{"formula": "−1%-strained (111)-oriented diamond with hydrogen surface termination", "xc": "r2SCAN", "electron affinity χ [eV]": -1.14}